Relaxed structures from a DFT study of W(CO)6 adsorbed on bare Cu(100)

They can include metastable forms and reference structures, such as a clean host or a free molecule. Learned potentials proposed many of the starting structures, and made any amorphous part.

A slab (C6Cu64O6W), relaxed in r2SCAN+rVV10 with the first 32 atoms held:
77
Lattice="10.07 0 0 0 10.07 0 0 0 26" pbc="T T F"
Cu 1.259 1.259 5
Cu 3.776 1.259 5
Cu 6.294 1.259 5
Cu 8.811 1.259 5
Cu 1.259 3.776 5
Cu 3.776 3.776 5
Cu 6.294 3.776 5
Cu 8.811 3.776 5
Cu 1.259 6.294 5
Cu 3.776 6.294 5
Cu 6.294 6.294 5
Cu 8.811 6.294 5
Cu 1.259 8.811 5
Cu 3.776 8.811 5
Cu 6.294 8.811 5
Cu 8.811 8.811 5
Cu 0 0 6.78
Cu 2.518 0 6.78
Cu 5.035 0 6.78
Cu 7.553 0 6.78
Cu 0 2.518 6.78
Cu 2.518 2.518 6.78
Cu 5.035 2.518 6.78
Cu 7.553 2.518 6.78
Cu 0 5.035 6.78
Cu 2.518 5.035 6.78
Cu 5.035 5.035 6.78
Cu 7.553 5.035 6.78
Cu 0 7.553 6.78
Cu 2.518 7.553 6.78
Cu 5.035 7.553 6.78
Cu 7.553 7.553 6.78
Cu 3.776 6.294 8.472
Cu 1.271 1.259 8.556
Cu 3.777 1.259 8.561
Cu 6.282 1.259 8.556
Cu 8.812 1.259 8.551
Cu 1.252 3.8 8.595
Cu 3.776 3.77 8.561
Cu 6.301 3.8 8.595
Cu 8.811 3.796 8.581
Cu 1.243 6.294 8.586
Cu 6.309 6.294 8.586
Cu 8.811 6.294 8.615
Cu 1.252 8.788 8.595
Cu 3.776 8.818 8.561
Cu 6.301 8.788 8.595
Cu 8.811 8.792 8.581
Cu 2.522 0.001 10.291
Cu 5.031 0.001 10.292
Cu 7.557 0.028 10.279
Cu 10.067 0.028 10.279
Cu 2.522 2.517 10.292
Cu 5.031 2.517 10.292
Cu 7.556 2.49 10.279
Cu 10.067 2.49 10.279
Cu 2.551 5.044 10.323
Cu 5.002 5.044 10.324
Cu 2.55 7.543 10.323
Cu 5.001 7.543 10.324
Cu 0.019 5.015 10.403
Cu 7.532 5.016 10.403
Cu 0.019 7.574 10.402
Cu 7.532 7.572 10.403
C 3.772 6.293 11.492
W 8.812 6.294 12.435
C 0.193 4.856 12.664
C 7.367 4.851 12.67
O 3.773 6.294 12.678
C 0.189 7.735 12.663
C 7.361 7.731 12.67
O 0.969 4.094 13.056
O 6.595 4.085 13.062
O 0.965 8.499 13.055
O 6.585 8.494 13.061
C 8.82 6.295 14.431
O 8.828 6.295 15.573

A slab (C6Cu64O6W), relaxed in r2SCAN+rVV10 with the first 32 atoms held:
77
Lattice="10.07 0 0 0 10.07 0 0 0 26" pbc="T T F"
Cu 1.259 1.259 5
Cu 3.776 1.259 5
Cu 6.294 1.259 5
Cu 8.811 1.259 5
Cu 1.259 3.776 5
Cu 3.776 3.776 5
Cu 6.294 3.776 5
Cu 8.811 3.776 5
Cu 1.259 6.294 5
Cu 3.776 6.294 5
Cu 6.294 6.294 5
Cu 8.811 6.294 5
Cu 1.259 8.811 5
Cu 3.776 8.811 5
Cu 6.294 8.811 5
Cu 8.811 8.811 5
Cu 0 0 6.78
Cu 2.518 0 6.78
Cu 5.035 0 6.78
Cu 7.553 0 6.78
Cu 0 2.518 6.78
Cu 2.518 2.518 6.78
Cu 5.035 2.518 6.78
Cu 7.553 2.518 6.78
Cu 0 5.035 6.78
Cu 2.518 5.035 6.78
Cu 5.035 5.035 6.78
Cu 7.553 5.035 6.78
Cu 0 7.553 6.78
Cu 2.518 7.553 6.78
Cu 5.035 7.553 6.78
Cu 7.553 7.553 6.78
Cu 1.259 8.812 8.472
Cu 6.294 1.247 8.556
Cu 1.259 1.274 8.586
Cu 3.753 1.265 8.595
Cu 8.835 1.266 8.595
Cu 1.259 3.777 8.615
Cu 3.757 3.776 8.581
Cu 6.294 3.776 8.551
Cu 8.831 3.777 8.581
Cu 1.259 6.279 8.586
Cu 3.753 6.287 8.595
Cu 6.294 6.306 8.556
Cu 8.835 6.288 8.595
Cu 3.783 8.811 8.561
Cu 6.294 8.812 8.561
Cu 8.805 8.812 8.561
Cu 5.062 2.522 10.279
Cu 7.524 2.521 10.279
Cu 5.063 5.032 10.279
Cu 7.526 5.031 10.279
Cu 0.009 7.588 10.324
Cu 2.509 7.585 10.324
Cu 5.036 7.557 10.291
Cu 7.552 7.556 10.292
Cu 0.009 10.039 10.324
Cu 2.508 10.036 10.324
Cu 5.036 10.067 10.291
Cu 7.552 10.066 10.291
Cu 2.537 2.497 10.402
Cu 10.049 2.5 10.402
Cu 2.539 5.053 10.403
Cu 10.051 5.056 10.403
C 1.259 8.812 11.492
W 1.259 3.777 12.435
C 2.685 2.315 12.666
C 9.875 2.342 12.667
C 2.713 5.211 12.666
C 9.902 5.238 12.666
O 1.258 8.812 12.679
O 3.44 1.531 13.057
O 9.103 1.575 13.058
O 3.486 5.977 13.058
O 9.146 6.021 13.057
C 1.259 3.778 14.431
O 1.259 3.778 15.573

A slab (C6Cu64O6W), relaxed in r2SCAN+rVV10 with the first 32 atoms held:
77
Lattice="10.07 0 0 0 10.07 0 0 0 26" pbc="T T F"
Cu 1.259 1.259 5
Cu 3.776 1.259 5
Cu 6.294 1.259 5
Cu 8.811 1.259 5
Cu 1.259 3.776 5
Cu 3.776 3.776 5
Cu 6.294 3.776 5
Cu 8.811 3.776 5
Cu 1.259 6.294 5
Cu 3.776 6.294 5
Cu 6.294 6.294 5
Cu 8.811 6.294 5
Cu 1.259 8.811 5
Cu 3.776 8.811 5
Cu 6.294 8.811 5
Cu 8.811 8.811 5
Cu 0 0 6.78
Cu 2.518 0 6.78
Cu 5.035 0 6.78
Cu 7.553 0 6.78
Cu 0 2.518 6.78
Cu 2.518 2.518 6.78
Cu 5.035 2.518 6.78
Cu 7.553 2.518 6.78
Cu 0 5.035 6.78
Cu 2.518 5.035 6.78
Cu 5.035 5.035 6.78
Cu 7.553 5.035 6.78
Cu 0 7.553 6.78
Cu 2.518 7.553 6.78
Cu 5.035 7.553 6.78
Cu 7.553 7.553 6.78
Cu 8.812 8.812 8.472
Cu 1.266 1.235 8.595
Cu 3.776 1.24 8.581
Cu 6.287 1.236 8.595
Cu 8.811 1.265 8.561
Cu 1.247 3.776 8.556
Cu 3.777 3.777 8.551
Cu 6.306 3.776 8.556
Cu 8.812 3.776 8.562
Cu 1.266 6.317 8.595
Cu 3.777 6.313 8.581
Cu 6.288 6.318 8.595
Cu 8.812 6.288 8.561
Cu 1.274 8.811 8.586
Cu 3.777 8.812 8.615
Cu 6.279 8.812 8.586
Cu 2.522 2.545 10.279
Cu 5.032 2.546 10.279
Cu 7.557 2.518 10.291
Cu 10.067 2.519 10.291
Cu 2.521 5.007 10.279
Cu 5.032 5.008 10.279
Cu 7.557 5.034 10.291
Cu 10.066 5.035 10.291
Cu 7.587 7.562 10.324
Cu 10.038 7.562 10.323
Cu 7.586 10.061 10.324
Cu 10.037 10.061 10.324
Cu 2.498 0.02 10.403
Cu 5.054 0.021 10.402
Cu 2.499 7.532 10.403
Cu 5.056 7.533 10.403
C 8.813 8.811 11.492
W 3.777 8.812 12.434
C 2.319 0.172 12.665
C 5.215 0.192 12.666
C 2.342 7.359 12.666
C 5.237 7.384 12.667
O 8.816 8.811 12.678
O 1.538 0.93 13.056
O 5.985 0.962 13.058
O 1.576 6.585 13.057
O 6.02 6.628 13.058
C 3.776 8.813 14.43
O 3.775 8.813 15.573

A slab (C6Cu64O6W), relaxed in r2SCAN+rVV10 with the first 32 atoms held:
77
Lattice="10.07 0 0 0 10.07 0 0 0 26" pbc="T T F"
Cu 1.259 1.259 5
Cu 3.776 1.259 5
Cu 6.294 1.259 5
Cu 8.811 1.259 5
Cu 1.259 3.776 5
Cu 3.776 3.776 5
Cu 6.294 3.776 5
Cu 8.811 3.776 5
Cu 1.259 6.294 5
Cu 3.776 6.294 5
Cu 6.294 6.294 5
Cu 8.811 6.294 5
Cu 1.259 8.811 5
Cu 3.776 8.811 5
Cu 6.294 8.811 5
Cu 8.811 8.811 5
Cu 0 0 6.78
Cu 2.518 0 6.78
Cu 5.035 0 6.78
Cu 7.553 0 6.78
Cu 0 2.518 6.78
Cu 2.518 2.518 6.78
Cu 5.035 2.518 6.78
Cu 7.553 2.518 6.78
Cu 0 5.035 6.78
Cu 2.518 5.035 6.78
Cu 5.035 5.035 6.78
Cu 7.553 5.035 6.78
Cu 0 7.553 6.78
Cu 2.518 7.553 6.78
Cu 5.035 7.553 6.78
Cu 7.553 7.553 6.78
Cu 1.26 1.261 8.576
Cu 3.775 1.262 8.576
Cu 6.295 1.26 8.573
Cu 8.81 1.26 8.573
Cu 1.26 3.775 8.579
Cu 3.775 3.775 8.579
Cu 6.295 3.777 8.575
Cu 8.811 3.777 8.575
Cu 1.257 6.293 8.576
Cu 3.779 6.293 8.576
Cu 6.293 6.295 8.578
Cu 8.813 6.294 8.578
Cu 1.256 8.81 8.574
Cu 3.78 8.81 8.575
Cu 6.294 8.811 8.578
Cu 8.812 8.811 8.578
Cu 0.001 0.007 10.306
Cu 5.035 0.008 10.305
Cu 7.553 0.002 10.311
Cu 2.518 2.515 10.321
Cu 5.04 2.518 10.312
Cu 7.553 2.518 10.314
Cu 10.065 2.518 10.312
Cu 0.001 5.033 10.313
Cu 2.518 5.039 10.312
Cu 5.035 5.033 10.313
Cu 7.553 5.035 10.313
Cu 2.519 7.55 10.303
Cu 0.002 7.553 10.318
Cu 5.035 7.553 10.318
Cu 7.554 7.552 10.31
Cu 2.518 10.06 10.306
O 2.518 2.057 13.213
O 0.246 8.015 13.227
O 4.92 8.063 13.204
C 2.541 1.06 13.774
C 1.1 8.531 13.787
C 4.061 8.565 13.77
W 2.578 9.416 14.897
C 1.132 0.159 16.102
C 4.023 0.205 16.07
C 2.609 7.755 16.095
O 4.826 0.681 16.727
O 0.331 0.606 16.78
O 2.625 6.832 16.768

A slab (C6Cu64O6W), relaxed in r2SCAN+rVV10 with the first 32 atoms held:
77
Lattice="10.07 0 0 0 10.07 0 0 0 26" pbc="T T F"
Cu 1.259 1.259 5
Cu 3.776 1.259 5
Cu 6.294 1.259 5
Cu 8.811 1.259 5
Cu 1.259 3.776 5
Cu 3.776 3.776 5
Cu 6.294 3.776 5
Cu 8.811 3.776 5
Cu 1.259 6.294 5
Cu 3.776 6.294 5
Cu 6.294 6.294 5
Cu 8.811 6.294 5
Cu 1.259 8.811 5
Cu 3.776 8.811 5
Cu 6.294 8.811 5
Cu 8.811 8.811 5
Cu 0 0 6.78
Cu 2.518 0 6.78
Cu 5.035 0 6.78
Cu 7.553 0 6.78
Cu 0 2.518 6.78
Cu 2.518 2.518 6.78
Cu 5.035 2.518 6.78
Cu 7.553 2.518 6.78
Cu 0 5.035 6.78
Cu 2.518 5.035 6.78
Cu 5.035 5.035 6.78
Cu 7.553 5.035 6.78
Cu 0 7.553 6.78
Cu 2.518 7.553 6.78
Cu 5.035 7.553 6.78
Cu 7.553 7.553 6.78
Cu 8.82 1.259 8.477
Cu 1.255 6.294 8.548
Cu 1.255 1.259 8.569
Cu 3.766 1.259 8.551
Cu 6.299 1.259 8.55
Cu 1.25 3.757 8.569
Cu 3.792 3.789 8.579
Cu 6.303 3.788 8.596
Cu 8.797 3.787 8.585
Cu 3.796 6.294 8.583
Cu 6.297 6.294 8.623
Cu 8.793 6.294 8.581
Cu 1.25 8.831 8.569
Cu 3.792 8.798 8.58
Cu 6.302 8.799 8.596
Cu 8.796 8.801 8.585
Cu 2.516 0.004 10.29
Cu 5.038 0.029 10.276
Cu 7.562 0.033 10.325
Cu 10.06 0.011 10.34
Cu 2.516 2.514 10.289
Cu 5.038 2.487 10.276
Cu 7.562 2.485 10.325
Cu 10.06 2.506 10.34
Cu 0.026 5.036 10.281
Cu 2.492 5.039 10.278
Cu 2.491 7.549 10.278
Cu 0.025 7.552 10.281
Cu 5.012 5.014 10.405
Cu 7.58 5.011 10.408
Cu 5.011 7.572 10.405
Cu 7.578 7.577 10.409
C 8.814 1.259 11.501
W 6.287 6.292 12.428
C 4.874 4.816 12.648
O 8.817 1.259 12.683
C 7.794 4.919 12.685
C 7.784 7.677 12.688
C 4.856 7.752 12.65
O 4.137 4.016 13.045
O 4.106 8.538 13.048
O 8.639 4.247 13.099
O 8.623 8.354 13.103
C 6.236 6.29 14.423
O 6.204 6.287 15.565

A slab (C6Cu64O6W), relaxed in r2SCAN+rVV10 with the first 32 atoms held:
77
Lattice="10.07 0 0 0 10.07 0 0 0 26" pbc="T T F"
Cu 1.259 1.259 5
Cu 3.776 1.259 5
Cu 6.294 1.259 5
Cu 8.811 1.259 5
Cu 1.259 3.776 5
Cu 3.776 3.776 5
Cu 6.294 3.776 5
Cu 8.811 3.776 5
Cu 1.259 6.294 5
Cu 3.776 6.294 5
Cu 6.294 6.294 5
Cu 8.811 6.294 5
Cu 1.259 8.811 5
Cu 3.776 8.811 5
Cu 6.294 8.811 5
Cu 8.811 8.811 5
Cu 0 0 6.78
Cu 2.518 0 6.78
Cu 5.035 0 6.78
Cu 7.553 0 6.78
Cu 0 2.518 6.78
Cu 2.518 2.518 6.78
Cu 5.035 2.518 6.78
Cu 7.553 2.518 6.78
Cu 0 5.035 6.78
Cu 2.518 5.035 6.78
Cu 5.035 5.035 6.78
Cu 7.553 5.035 6.78
Cu 0 7.553 6.78
Cu 2.518 7.553 6.78
Cu 5.035 7.553 6.78
Cu 7.553 7.553 6.78
Cu 1.26 1.258 8.549
Cu 6.302 6.306 8.55
Cu 3.795 1.258 8.583
Cu 6.293 1.256 8.617
Cu 8.795 1.256 8.581
Cu 1.26 3.785 8.552
Cu 3.782 3.755 8.574
Cu 6.289 3.761 8.578
Cu 8.796 3.765 8.576
Cu 1.257 6.293 8.563
Cu 3.766 6.296 8.551
Cu 8.813 6.305 8.562
Cu 1.26 8.803 8.553
Cu 3.801 8.832 8.583
Cu 6.31 8.819 8.608
Cu 8.782 8.813 8.61
Cu 2.506 0 10.281
Cu 0.017 2.514 10.275
Cu 2.482 2.516 10.282
Cu 0.004 5.03 10.281
Cu 2.518 5.041 10.288
Cu 7.552 5.043 10.28
Cu 5.028 5.053 10.258
Cu 0.025 7.548 10.298
Cu 5.006 7.525 10.287
Cu 2.514 7.556 10.29
Cu 0.037 10.067 10.282
Cu 7.587 0.02 10.424
Cu 5 2.535 10.399
Cu 7.565 2.552 10.394
Cu 7.56 7.53 10.397
Cu 5.034 10.054 10.417
C 7.346 7.102 12.169
W 6.295 1.317 12.452
C 7.968 0.157 12.688
C 4.696 2.593 12.664
C 7.54 2.932 12.67
C 5.055 9.76 12.664
O 3.844 3.274 13.049
O 8.191 3.814 13.043
O 4.424 8.869 13.053
O 8.915 9.68 13.069
O 7.192 6.857 13.271
C 6.266 1.304 14.445
O 6.249 1.297 15.589

A slab (C6Cu64O6W), relaxed in r2SCAN+rVV10 with the first 32 atoms held:
77
Lattice="10.07 0 0 0 10.07 0 0 0 26" pbc="T T F"
Cu 1.259 1.259 5
Cu 3.776 1.259 5
Cu 6.294 1.259 5
Cu 8.811 1.259 5
Cu 1.259 3.776 5
Cu 3.776 3.776 5
Cu 6.294 3.776 5
Cu 8.811 3.776 5
Cu 1.259 6.294 5
Cu 3.776 6.294 5
Cu 6.294 6.294 5
Cu 8.811 6.294 5
Cu 1.259 8.811 5
Cu 3.776 8.811 5
Cu 6.294 8.811 5
Cu 8.811 8.811 5
Cu 0 0 6.78
Cu 2.518 0 6.78
Cu 5.035 0 6.78
Cu 7.553 0 6.78
Cu 0 2.518 6.78
Cu 2.518 2.518 6.78
Cu 5.035 2.518 6.78
Cu 7.553 2.518 6.78
Cu 0 5.035 6.78
Cu 2.518 5.035 6.78
Cu 5.035 5.035 6.78
Cu 7.553 5.035 6.78
Cu 0 7.553 6.78
Cu 2.518 7.553 6.78
Cu 5.035 7.553 6.78
Cu 7.553 7.553 6.78
Cu 6.294 1.259 8.472
Cu 1.259 1.259 8.561
Cu 3.77 1.259 8.561
Cu 8.818 1.259 8.561
Cu 1.259 3.765 8.556
Cu 3.8 3.783 8.595
Cu 6.294 3.792 8.586
Cu 8.788 3.784 8.595
Cu 1.259 6.294 8.55
Cu 3.796 6.294 8.581
Cu 6.294 6.294 8.615
Cu 8.792 6.294 8.581
Cu 1.259 8.823 8.556
Cu 3.8 8.805 8.595
Cu 6.294 8.797 8.586
Cu 8.788 8.805 8.595
Cu 0.001 0.004 10.292
Cu 2.517 0.004 10.292
Cu 5.045 0.033 10.325
Cu 7.544 0.035 10.324
Cu 0.001 2.513 10.291
Cu 2.517 2.514 10.291
Cu 5.044 2.483 10.323
Cu 7.543 2.486 10.323
Cu 0.029 5.039 10.279
Cu 2.491 5.039 10.279
Cu 0.027 7.549 10.279
Cu 2.489 7.549 10.279
Cu 5.017 5.015 10.403
Cu 7.574 5.018 10.403
Cu 5.014 7.571 10.403
Cu 7.571 7.574 10.403
C 6.295 1.26 11.492
W 6.294 6.295 12.435
O 6.295 1.261 12.679
C 4.872 4.829 12.666
C 7.754 4.867 12.665
C 4.836 7.725 12.668
C 7.715 7.762 12.667
O 4.12 4.042 13.058
O 8.532 4.106 13.056
O 4.06 8.488 13.06
O 8.467 8.549 13.058
C 6.295 6.293 14.431
O 6.296 6.291 15.573

A slab (C6Cu64O6W), relaxed in r2SCAN+rVV10 with the first 32 atoms held:
77
Lattice="10.07 0 0 0 10.07 0 0 0 26" pbc="T T F"
Cu 1.259 1.259 5
Cu 3.776 1.259 5
Cu 6.294 1.259 5
Cu 8.811 1.259 5
Cu 1.259 3.776 5
Cu 3.776 3.776 5
Cu 6.294 3.776 5
Cu 8.811 3.776 5
Cu 1.259 6.294 5
Cu 3.776 6.294 5
Cu 6.294 6.294 5
Cu 8.811 6.294 5
Cu 1.259 8.811 5
Cu 3.776 8.811 5
Cu 6.294 8.811 5
Cu 8.811 8.811 5
Cu 0 0 6.78
Cu 2.518 0 6.78
Cu 5.035 0 6.78
Cu 7.553 0 6.78
Cu 0 2.518 6.78
Cu 2.518 2.518 6.78
Cu 5.035 2.518 6.78
Cu 7.553 2.518 6.78
Cu 0 5.035 6.78
Cu 2.518 5.035 6.78
Cu 5.035 5.035 6.78
Cu 7.553 5.035 6.78
Cu 0 7.553 6.78
Cu 2.518 7.553 6.78
Cu 5.035 7.553 6.78
Cu 7.553 7.553 6.78
Cu 1.259 1.26 8.578
Cu 3.776 1.258 8.575
Cu 6.293 1.258 8.573
Cu 8.812 1.259 8.578
Cu 1.26 3.774 8.576
Cu 3.779 3.777 8.578
Cu 6.292 3.778 8.576
Cu 8.813 3.773 8.575
Cu 1.26 6.297 8.576
Cu 3.779 6.293 8.578
Cu 6.292 6.293 8.576
Cu 8.813 6.297 8.574
Cu 1.259 8.81 8.579
Cu 3.776 8.812 8.575
Cu 6.293 8.813 8.574
Cu 8.812 8.811 8.578
Cu 0 0 10.309
Cu 2.518 0 10.312
Cu 5.035 0 10.314
Cu 7.551 0 10.312
Cu 0 2.519 10.32
Cu 2.522 2.518 10.312
Cu 5.035 2.514 10.313
Cu 7.546 2.518 10.306
Cu 0.002 5.035 10.301
Cu 2.515 5.035 10.312
Cu 5.037 5.035 10.318
Cu 7.563 5.035 10.305
Cu 0 7.552 10.32
Cu 2.522 7.552 10.312
Cu 5.035 7.556 10.313
Cu 7.546 7.553 10.306
O 9.869 2.689 13.167
O 9.854 7.382 13.167
O 5.796 5.021 13.302
C 9.387 3.55 13.748
C 9.377 6.518 13.748
C 6.81 5.025 13.832
W 8.564 5.031 14.896
C 0.201 5.038 16.027
C 7.779 3.583 16.116
C 7.769 6.475 16.115
O 1.15 5.041 16.662
O 7.348 2.777 16.801
O 7.332 7.279 16.798

A slab (C6Cu64O6W), relaxed in r2SCAN+rVV10 with the first 32 atoms held:
77
Lattice="10.07 0 0 0 10.07 0 0 0 26" pbc="T T F"
Cu 1.259 1.259 5
Cu 3.776 1.259 5
Cu 6.294 1.259 5
Cu 8.811 1.259 5
Cu 1.259 3.776 5
Cu 3.776 3.776 5
Cu 6.294 3.776 5
Cu 8.811 3.776 5
Cu 1.259 6.294 5
Cu 3.776 6.294 5
Cu 6.294 6.294 5
Cu 8.811 6.294 5
Cu 1.259 8.811 5
Cu 3.776 8.811 5
Cu 6.294 8.811 5
Cu 8.811 8.811 5
Cu 0 0 6.78
Cu 2.518 0 6.78
Cu 5.035 0 6.78
Cu 7.553 0 6.78
Cu 0 2.518 6.78
Cu 2.518 2.518 6.78
Cu 5.035 2.518 6.78
Cu 7.553 2.518 6.78
Cu 0 5.035 6.78
Cu 2.518 5.035 6.78
Cu 5.035 5.035 6.78
Cu 7.553 5.035 6.78
Cu 0 7.553 6.78
Cu 2.518 7.553 6.78
Cu 5.035 7.553 6.78
Cu 7.553 7.553 6.78
Cu 1.26 1.26 8.578
Cu 3.774 1.258 8.576
Cu 6.296 1.258 8.576
Cu 8.811 1.26 8.578
Cu 1.259 3.776 8.578
Cu 3.773 3.775 8.575
Cu 6.297 3.775 8.575
Cu 8.812 3.776 8.578
Cu 1.258 6.295 8.573
Cu 3.778 6.296 8.576
Cu 6.293 6.296 8.576
Cu 8.813 6.295 8.573
Cu 1.258 8.812 8.575
Cu 3.778 8.81 8.579
Cu 6.293 8.81 8.579
Cu 8.812 8.812 8.575
Cu 0 0 10.313
Cu 5.035 0.004 10.312
Cu 0.001 2.517 10.31
Cu 2.519 2.518 10.318
Cu 5.035 2.515 10.303
Cu 7.552 2.518 10.319
Cu 0 5.037 10.311
Cu 2.518 5.043 10.306
Cu 5.035 5.025 10.306
Cu 7.552 5.043 10.305
Cu 0.001 7.553 10.314
Cu 2.513 7.553 10.313
Cu 5.035 7.551 10.32
Cu 7.558 7.553 10.312
Cu 2.518 10.068 10.313
Cu 7.552 10.068 10.312
O 2.701 3.025 13.224
O 7.37 2.955 13.201
O 5.087 7.083 13.221
C 3.566 3.521 13.786
C 6.524 3.477 13.769
C 5.079 6.083 13.778
W 5.065 4.366 14.897
C 5.048 2.705 16.096
C 3.641 5.222 16.098
C 6.532 5.179 16.074
O 7.349 5.628 16.735
O 5.04 1.784 16.771
O 2.852 5.696 16.773

A slab (C6Cu64O6W), relaxed in rev-vdW-DF2 with the first 32 atoms held:
77
Lattice="10.204 0 0 0 10.204 0 0 0 26.3458" pbc="T T F"
Cu 1.276 1.276 5.066
Cu 3.826 1.276 5.066
Cu 6.378 1.276 5.066
Cu 8.928 1.276 5.066
Cu 1.276 3.826 5.066
Cu 3.826 3.826 5.066
Cu 6.378 3.826 5.066
Cu 8.928 3.826 5.066
Cu 1.276 6.378 5.066
Cu 3.826 6.378 5.066
Cu 6.378 6.378 5.066
Cu 8.928 6.378 5.066
Cu 1.276 8.928 5.066
Cu 3.826 8.928 5.066
Cu 6.378 8.928 5.066
Cu 8.928 8.928 5.066
Cu 0 0 6.87
Cu 2.551 0 6.87
Cu 5.102 0 6.87
Cu 7.653 0 6.87
Cu 0 2.551 6.87
Cu 2.551 2.551 6.87
Cu 5.102 2.551 6.87
Cu 7.653 2.551 6.87
Cu 0 5.102 6.87
Cu 2.551 5.102 6.87
Cu 5.102 5.102 6.87
Cu 7.653 5.102 6.87
Cu 0 7.653 6.87
Cu 2.551 7.653 6.87
Cu 5.102 7.653 6.87
Cu 7.653 7.653 6.87
Cu 1.276 1.276 8.687
Cu 3.826 1.275 8.686
Cu 6.379 1.274 8.684
Cu 8.929 1.275 8.686
Cu 1.276 3.826 8.686
Cu 3.825 3.826 8.684
Cu 6.38 3.826 8.683
Cu 8.93 3.827 8.687
Cu 1.275 6.379 8.684
Cu 3.827 6.379 8.685
Cu 6.378 6.38 8.684
Cu 8.93 6.378 8.685
Cu 1.275 8.929 8.686
Cu 3.827 8.928 8.688
Cu 6.378 8.928 8.687
Cu 8.929 8.929 8.686
Cu 0 0 10.447
Cu 5.103 0.002 10.447
Cu 7.653 0 10.448
Cu 7.652 2.55 10.445
Cu 0.001 2.551 10.446
Cu 2.553 2.552 10.446
Cu 5.105 2.551 10.44
Cu 0.002 5.103 10.447
Cu 2.552 5.106 10.443
Cu 5.103 5.098 10.44
Cu 7.652 5.106 10.442
Cu 0 7.653 10.448
Cu 2.548 7.653 10.446
Cu 5.103 7.651 10.447
Cu 7.654 7.653 10.448
Cu 2.551 10.203 10.447
O 3.029 2.925 13.602
O 7.633 3.587 13.626
O 4.784 7.235 13.64
C 3.798 3.524 14.215
C 6.721 3.943 14.233
C 4.908 6.261 14.243
W 5.133 4.564 15.38
C 5.366 2.892 16.552
C 3.571 5.174 16.568
C 6.442 5.585 16.593
O 5.498 1.956 17.208
O 2.697 5.513 17.235
O 7.172 6.155 17.276

A slab (C6Cu64O6W), relaxed in vdW-DF2 with the first 32 atoms held:
77
Lattice="10.6168 0 0 0 10.6168 0 0 0 27.4118" pbc="T T F"
Cu 1.327 1.327 5.271
Cu 3.981 1.327 5.271
Cu 6.636 1.327 5.271
Cu 9.289 1.327 5.271
Cu 1.327 3.981 5.271
Cu 3.981 3.981 5.271
Cu 6.636 3.981 5.271
Cu 9.289 3.981 5.271
Cu 1.327 6.636 5.271
Cu 3.981 6.636 5.271
Cu 6.636 6.636 5.271
Cu 9.289 6.636 5.271
Cu 1.327 9.289 5.271
Cu 3.981 9.289 5.271
Cu 6.636 9.289 5.271
Cu 9.289 9.289 5.271
Cu 0 0 7.148
Cu 2.655 0 7.148
Cu 5.308 0 7.148
Cu 7.963 0 7.148
Cu 0 2.655 7.148
Cu 2.655 2.655 7.148
Cu 5.308 2.655 7.148
Cu 7.963 2.655 7.148
Cu 0 5.308 7.148
Cu 2.655 5.308 7.148
Cu 5.308 5.308 7.148
Cu 7.963 5.308 7.148
Cu 0 7.963 7.148
Cu 2.655 7.963 7.148
Cu 5.308 7.963 7.148
Cu 7.963 7.963 7.148
Cu 1.327 1.327 9.034
Cu 3.981 1.325 9.033
Cu 6.636 1.326 9.035
Cu 9.291 1.326 9.034
Cu 1.327 3.982 9.035
Cu 3.979 3.981 9.031
Cu 6.637 3.979 9.03
Cu 9.293 3.98 9.032
Cu 1.327 6.636 9.035
Cu 3.979 6.637 9.032
Cu 6.637 6.638 9.032
Cu 9.291 6.637 9.034
Cu 1.327 9.291 9.034
Cu 3.98 9.291 9.032
Cu 6.636 9.29 9.035
Cu 9.291 9.29 9.034
Cu 5.305 2.655 10.847
Cu 5.311 5.307 10.845
Cu 7.963 5.305 10.85
Cu 0.001 0 10.857
Cu 2.655 0.001 10.859
Cu 7.964 -0.001 10.856
Cu 0.002 2.654 10.858
Cu 2.655 2.652 10.857
Cu 7.967 2.655 10.851
Cu 2.656 5.308 10.852
Cu 10.613 5.308 10.856
Cu 0.001 7.963 10.857
Cu 2.655 7.966 10.856
Cu 5.304 7.961 10.852
Cu 7.963 7.962 10.853
Cu 5.307 10.614 10.855
O 6.348 2.529 14.066
O 2.74 5.471 14.078
O 7.112 7.154 14.123
C 6.008 3.431 14.7
C 3.694 5.32 14.709
C 6.496 6.393 14.732
W 5.397 5.038 15.897
C 4.315 3.703 17.099
C 7.086 4.747 17.106
C 4.787 6.626 17.126
O 3.722 2.971 17.762
O 8.015 4.585 17.769
O 4.45 7.495 17.803
